Computed values

BEEF-vdW on rev-vdW-DF2 geometries gives an ordered monolayer of the phosphonic acid C12H24F3O3P (R-PO(OH)2 → RPO3H* + H*, R = 12,12,12-trifluorododecyl, H* on a surface anion) on adsorbate-free wurtzite-structure ZnO(10-10) (remark: not checked against measurements; a small difference, which magnifies errors; at one density or more, protons moved, so the layer isn't quite the equation's product) a differential reaction energy per molecule from 2.39 to 2.98 molecules/nm² (negative = favorable) of -3.8 eV and a differential reaction energy per molecule from 2.98 to 3.98 molecules/nm² (negative = favorable) of -1.9 eV.
rev-vdW-DF2 gives an ordered monolayer of the phosphonic acid C6H6F9O3P (R-PO(OH)2 → RPO3H* + H*, R = 1H,1H,2H,2H-perfluorohexyl, H* on a surface anion) on pristine m-WO3(001) (remark: not checked against measurements; a small difference, which magnifies errors; at one density or more, protons moved, so the layer isn't quite the equation's product) a differential reaction energy per molecule from 1.84 to 3.69 molecules/nm² (negative = favorable) of -2.3 eV.
BEEF-vdW on rev-vdW-DF2 geometries gives an ordered monolayer of the sulfonic acid C6H6O3S (R-SO3H → RSO3* + H*, R = phenyl, H* on a surface anion) on pristine MgO(100) (remark: not checked against measurements; a small difference, which magnifies errors) a differential reaction energy per molecule from 3.25 to 3.79 molecules/nm² (negative = favorable) of -2.4 eV and a differential reaction energy per molecule from 3.79 to 4.55 molecules/nm² (negative = favorable) of 0.5 eV.
optB88-vdW on rev-vdW-DF2 geometries gives an ordered monolayer of the phosphonic acid C2H7O3P (R-PO(OH)2 → RPO3H* + ½ H2, R = ethyl) on clean Cu(111) (remark: not checked against measurements; a small difference, which magnifies errors) a differential reaction energy per molecule from 4.55 to 5.21 molecules/nm² (negative = favorable) of -1.0 eV.